Calculated properties

## Si0.5Ge0.5(100) with Si–OH and Ge–H on every dimer, alternating between the two sides of the row, etch step (*Ge)(*GeH)(*Si)Si(OH) + H2O(g) → (*GeH)(*Si)Si(OH)2 + *GeH (H2O breaking the Si-Ge back bond), at the Si that starts bonded to O at 1.66, Si at 2.36, Ge at 2.39 and Ge at 2.47 Å, whose 2.39 Å bond breaks, 1.22 nm² cell
r²SCAN+rVV10 results
remark: one random arrangement of the alloy
zero-point correction to the activation barrier (from the adsorbed state): -0.04 eV
zero-point correction to the transition-state energy (relative to the separated reactants): 0.07 eV
zero-point correction to the adsorption energy before reaction: 0.11 eV
zero-point correction to the reaction energy (from the separated reactants to the product): 0.04 eV

## Ge(001)-2x1:H, reaction H* + H* → H2(g) (recombinative desorption; both atoms leave one Ge atom) with both atoms from the first of two neighbouring top atoms that aren't dimerised (GeH-H and GeH-H), 2.56 nm² cell
r²SCAN+rVV10 results
zero-point correction to the activation barrier: -0.11 eV
zero-point correction to the reaction energy (to the separated products): -0.13 eV

## H:Si(111) surface, reaction Si3H8(g) + H* → Si2H5* + SiH4(g) (exchange with a surface group; the molecule's Si atom gives one of its own H atoms to the leaving group, and takes the surface's) at a surface Si atom, 1.15 nm² cell
r²SCAN+rVV10 results
remark: the saddle covers only part of the step
zero-point correction to the activation barrier (from the adsorbed state): -0.02 eV
zero-point correction to the transition-state energy (relative to the separated reactants): -0.01 eV

## bare GaN(10-10) surface, reaction Zn (adatom) + Ga (top layer) → Zn (top layer) + Ga (adatom) (an adatom's exchange into the top layer), 1.32 nm² cell
r²SCAN+rVV10 results
zero-point correction to the activation barrier: -0.02 eV
zero-point correction to the reaction energy: 0.00 eV

## W(110) with a terrace F coverage of 8.0 nm⁻², etch step *WF3 + *F → WF4(g) (the W is an adatom, and takes F from the terrace), 1.13 nm² cell
r²SCAN+rVV10 results
zero-point correction to the activation barrier: -0.02 eV

## α-cristobalite SiO2(101) with 4.9 single Si-OH groups per nm², reaction O-H* + O-BCl2* → (O)2BCl* + HCl (later ligand exchange; following O-H* + BCl3 → O-BCl2* + HCl; the grafted B is bonded to one O of the surface), 1.63 nm² cell
r²SCAN+rVV10 results
zero-point correction to the activation barrier: -0.04 eV
zero-point correction to the reaction energy (to the separated products): -0.12 eV

## hydroxylated m-HfO2(-111), OH_t = 2.3 nm⁻² and OH_br = 2.3 nm⁻² (t = terminal, br = bridging), reaction O-H* + HfCp(NMe2)3 → O-Hf(NMe2)3* + CpH (first ligand exchange), 1.31 nm² cell
r²SCAN+rVV10 results
zero-point correction to the activation barrier (from the adsorbed state): -0.10 eV
zero-point correction to the transition-state energy (relative to the separated reactants): -0.14 eV
zero-point correction to the adsorption energy before reaction: -0.04 eV
zero-point correction to the reaction energy (from the separated reactants to the separated products): -0.05 eV

## β-Si3N4(0001) surface with 6.0 NH2/nm² and 6.0 NH/nm², reaction N-H* + SiH2(NHtBu)2 → N-SiH(NHtBu)2* + H2 (first ligand exchange), 1.50 nm² cell
r²SCAN+rVV10 results
zero-point correction to the activation barrier (from the adsorbed state): -0.11 eV
zero-point correction to the transition-state energy (relative to the separated reactants): -0.11 eV
zero-point correction to the adsorption energy before reaction: 0.00 eV
zero-point correction to the reaction energy (from the separated reactants to the separated products): -0.21 eV

## clean GaN(000-1) surface with gallium adatoms in a (2×2) arrangement, reaction C3H8(g) → CH(CH3)2* + H* (dissociative adsorption; CH(CH3)2 goes to the Ga adatom and H to the N rest atom) at an adatom and the nearest rest atom (bare Ga and bare N), 1.05 nm² cell
r²SCAN+rVV10 results
zero-point correction to the activation barrier (from the adsorbed state): -0.14 eV
zero-point correction to the transition-state energy (relative to the separated reactants): -0.14 eV
zero-point correction to the adsorption energy before reaction: 0.00 eV
zero-point correction to the reaction energy (from the separated reactants to the product): 0.05 eV

## 4H-SiC(0001) surface with each topmost Si atom capped by one OH, etch step (*C)3Si(OH) + HBr(g) → (*C)3SiBr + H2O(g) (HBr replacing OH), 0.98 nm² cell
r²SCAN+rVV10 results
remark: on the hexagonally stacked one of this polytype's two terraces; the saddle covers only a later part of the step; the saddle may be that of another motion
zero-point correction to the activation barrier (from the adsorbed state): 0.06 eV
zero-point correction to the transition-state energy (relative to the separated reactants): 0.11 eV

## Ru(0001)-(2×2)-O surface (0.25 ML, hcp sites), reaction Pt(MeCp)Me3 → C9H15Pt* + H* (dissociative adsorption), 1.01 nm² cell
r²SCAN+rVV10 results
zero-point correction to the activation barrier (from the adsorbed state): -0.17 eV
zero-point correction to the transition-state energy (relative to the separated reactants): -0.18 eV
zero-point correction to the adsorption energy before reaction: -0.01 eV
zero-point correction to the reaction energy (from the separated reactants to the product): -0.13 eV

## otherwise H-covered GaN(0001), reaction NH2* + H* → NH3(g) (recombinative desorption) at two neighbouring top atoms (B-NH2 and Ga-H), H on three top atoms in four, 1.05 nm² cell
r²SCAN+rVV10 results
remark: the reference surface relaxed to a lower form
zero-point correction to the activation barrier: -0.04 eV
zero-point correction to the reaction energy (to the separated products): -0.02 eV

## uncovered Nb(110) surface, etch step SF6(g) → 5 F (each on 3 Nb) + SF (on 3 Nb) (SF6 breaking its S-F bond), 1.23 nm² cell
r²SCAN+rVV10 results
zero-point correction to the activation barrier (from the adsorbed state): -0.06 eV
zero-point correction to the transition-state energy (relative to the separated reactants): -0.06 eV
zero-point correction to the adsorption energy before reaction: -0.01 eV
zero-point correction to the reaction energy (from the separated reactants to the product): -0.21 eV

## fluorine-terminated m-ZrO2(-111) with a F surface density of 18.0 nm⁻², ligand transfer F* + BCl3 → Cl* + BFCl2, which hands Cl to a top Zr atom (originally bonded to 5 F and 3 O), 1.33 nm² cell
r²SCAN+rVV10 results
remark: the starting site has a lower form; the surface is metastable, as it has a lower form
zero-point correction to the activation barrier (from the adsorbed state): -0.01 eV
zero-point correction to the transition-state energy (relative to the separated reactants): 0.00 eV
zero-point correction to the adsorption energy before reaction: 0.01 eV
zero-point correction to the reaction energy (from the separated reactants to the separated products): 0.02 eV

## Cl-passivated Si(001)-(2×1) with one P atom immediately below the reaction site, reaction GeH4(g) + Cl* → H* + GeH3Cl(g) (exchange with a surface group; the two bonds swap partners) at a surface Si atom, 2.36 nm² cell
r²SCAN+rVV10 results
zero-point correction to the activation barrier (from the adsorbed state): -0.06 eV
zero-point correction to the transition-state energy (relative to the separated reactants): -0.03 eV
zero-point correction to the adsorption energy before reaction: 0.03 eV
zero-point correction to the reaction energy (from the separated reactants to the separated products): 0.03 eV

## otherwise clean Ge0.875Sn0.125(001)-(2×1) strained to the Ge lattice constant (−1.9%), reaction H* + H* → H2(g) (recombinative desorption) at neighbouring atoms of two dimers in one row (Ge-H and Ge-H), 2.56 nm² cell
r²SCAN+rVV10 results
remark: one random arrangement of the alloy
zero-point correction to the activation barrier: -0.09 eV

## clean α-MoO3(010), ligand transfer O* + Htfac → O-H* + tfac* (tfac = trifluoroacetylacetonate), which hands tfac to a top Mo atom (originally bonded to 6 O), 1.29 nm² cell
r²SCAN+rVV10 results
remark: the slab may be too thin
zero-point correction to the activation barrier (from the adsorbed state): -0.05 eV
zero-point correction to the transition-state energy (relative to the separated reactants): -0.04 eV
zero-point correction to the adsorption energy before reaction: 0.01 eV
zero-point correction to the reaction energy (from the separated reactants to the product): -0.01 eV

## a-InGaZnO4 surface with an areal OH density of 6.9 × 10¹⁴ cm⁻², reaction OH* + N2H4 → NHNH2* + H2O (surface group's replacement), 1.16 nm² cell
r²SCAN+rVV10 results
remark: one patch of a glass that a learned potential made
zero-point correction to the activation barrier (from the adsorbed state): -0.15 eV
zero-point correction to the transition-state energy (relative to the separated reactants): -0.03 eV
zero-point correction to the adsorption energy before reaction: 0.11 eV
zero-point correction to the reaction energy (from the separated reactants to the separated products): -0.03 eV

## hydroxylated β-Ga2O3(010) with 5.8 terminal and 5.8 bridging OH/nm², reaction O-H* + InCp → O-In* + CpH (first ligand exchange), 1.37 nm² cell
r²SCAN+rVV10 results
zero-point correction to the activation barrier (from the adsorbed state): -0.18 eV
zero-point correction to the transition-state energy (relative to the separated reactants): -0.15 eV
zero-point correction to the adsorption energy before reaction: 0.03 eV
zero-point correction to the reaction energy (from the separated reactants to the separated products): -0.04 eV

## Ti(0001) with 5.1 Cl per nm² on its terrace, etch step *TiCl2 + *Cl → TiCl3(g) (the Ti is an adatom, and takes Cl from the terrace), 1.19 nm² cell
r²SCAN+rVV10 results
remark: r2SCAN+rVV10's magnetism here may be an artefact
zero-point correction to the activation barrier: -0.02 eV

## Pt(111) with a terrace F coverage of 0.9 nm⁻², etch step *PtF + *F → PtF2(g) (the Pt is an adatom, and takes F from the terrace), 1.07 nm² cell
r²SCAN+rVV10 results
remark: its electronic state is in doubt
zero-point correction to the activation barrier: -0.01 eV

## fluorinated wurtzite ZnO (10-10) surface with an F coverage of 11.9 nm⁻², ligand transfer F* + AlCl(CH3)2 → Cl* + AlF(CH3)2, which hands Cl to a top Zn atom (originally bonded to 4 F and 1 O; already with 1 Cl in place of as many F), 1.34 nm² cell
r²SCAN+rVV10 results
remark: the surface is metastable, as it has a lower form
zero-point correction to the activation barrier (from the adsorbed state): -0.02 eV
zero-point correction to the transition-state energy (relative to the separated reactants): 0.04 eV
zero-point correction to the adsorption energy before reaction: 0.05 eV
zero-point correction to the reaction energy (from the separated reactants to the separated products): 0.00 eV

## Ir(111) with a terrace F coverage of 1.0 nm⁻², etch step *Ir + *F → IrF(g) (the Ir is an adatom, and takes F from the terrace), 1.02 nm² cell
r²SCAN+rVV10 results
remark: another form of the site takes a further ligand with no barrier; the saddle may be that of another motion
zero-point correction to the activation barrier: -0.02 eV

## hydrogen-terminated Si(001)-2×1 surface, in-plane strain +1.5% (positive = tensile), reaction Sn (second layer) + Si (top layer) → Sn (top layer) + Si (second layer) (direct exchange between the top two layers; the two bonded atoms swap places directly, with no adatom or vacancy to help), 2.44 nm² cell
r²SCAN+rVV10 results
zero-point correction to the activation barrier: -0.09 eV
zero-point correction to the reaction energy: -0.03 eV